First-principles data

KSCl₅ in No. 1 by r²SCAN → formation enthalpy -0.78 eV per atom
AuAsTe₄ in No. 10 by PBEsol → formation enthalpy -0.03 eV per atom
PbDyBiS₄ in No. 62 by r²SCAN → formation enthalpy -1.21 eV per atom
LiLaGeS₄ in No. 11 by r²SCAN → formation enthalpy -1.40 eV per atom
PbBi₂Te₂ in No. 164 by PBEsol → formation enthalpy -0.22 eV per atom
Nd₃TaO₇ in No. 20 by r²SCAN → formation enthalpy -3.58 eV per atom
V₂O₅ in No. 35 by r2SCAN+rVV10 → formation enthalpy -2.47 eV per atom; vs experiment: V2O5 (Pmmn): formation enthalpy = -1559 kJ/mol (298 K)
Hg₂TaOF₅ in No. 38 by r2SCAN+D4 → formation enthalpy -2.54 eV per atom
α-hexacelsian (BaAl₂Si₂O₈) by r²SCAN → formation enthalpy -3.27 eV per atom; vs experiment: BaAl2Si2O8 (phase not stated): formation enthalpy = -4222.1 kJ/mol, or -3.3661 eV/atom (298 K)
Mg2PdHg in Fm-3m by r²SCAN → formation enthalpy -0.46 eV per atom
CuSi₄P₃ in No. 160 by HSE06 → formation enthalpy -0.11 eV per atom
BaHf₂SnO₆ in No. 160 by r2SCAN+rVV10 → formation enthalpy -3.23 eV per atom
LiCuGa₂ in No. 225 by r²SCAN → formation enthalpy -0.19 eV per atom
TaVN₂ in No. 174 by PBEsol → formation enthalpy -1.26 eV per atom
alpha-Nb₂C in No. 62 by r²SCAN → formation enthalpy -0.59 eV per atom; vs experiment: Nb2C (phase not stated): formation enthalpy = -45.4 kcal/mol (298 K)
ZrNiIr₂ in No. 123 by r²SCAN → formation enthalpy -0.66 eV per atom
LiRhSe₂ in No. 164 by r²SCAN → formation enthalpy -0.87 eV per atom
CsSCN in No. 62 by r2SCAN+rVV10 → formation enthalpy -0.58 eV per atom; vs experiment: formation enthalpy = -50 kcal/mol (298 K, thiocyanate)
Y₃InH₄ in No. 123 by r²SCAN → formation enthalpy -0.78 eV per atom
PtO(SO4) in C2/c by LDA → formation enthalpy -1.07 eV per atom
La₂OSeF₂ in No. 166 by r2SCAN+rVV10 → formation enthalpy -3.80 eV per atom
CaSeO₂ in No. 2 by optB86b-vdW → formation enthalpy -1.90 eV per atom
Pb₃Se₂Br₂ in No. 166 by HSE06+D3 → formation enthalpy -0.74 eV per atom
NH₄CdCl₃ in No. 62 by r2SCAN+rVV10 → formation enthalpy -0.95 eV per atom